DFT results

formula & system & theory & remark & result \\
\hline
Si vacancy near the SiO2/4H-SiC(11-20) interface & in 4H-SiC, 5.3 Å from interface 1, site coordinated by 4 C & HSE06 & one site in one model; the defect moves or rebonds away from this site; this method missed its lab check & Fermi contact term of the C-13 hyperfine interaction on the highest-spin-density atom, charge state 0 61.3 MHz \\
interstitial C near the interface of Al2O3 on 4H-SiC(0001) & 4.4 Å into the amorphous Al2O3 from interface 2, the C face, (000-1), of 4H-SiC against Al2O3, bonded to 1 Al + 2 O at charge +2, bonded to 3 Al + 1 O at charge -2 & HSE06 & one site in one model; this method missed its lab check & Fermi contact term of the C-13 hyperfine interaction on the highest-spin-density atom, charge state +1 122.8 MHz \\